First-principles data

crystal, space group, functional, result
C6H4O2NI, No. 4, r2SCAN+rVV10, mean Bader charge on carbon atoms 0.00 e; mean Bader charge on hydrogen atoms 0.11 e; mean Bader charge on oxygen atoms -0.49 e; mean Bader charge on nitrogen atoms 0.38 e; mean Bader charge on iodine atoms 0.12 e
SbI3Br2Cl6, No. 2, r2SCAN+rVV10, incompressibility 11 GPa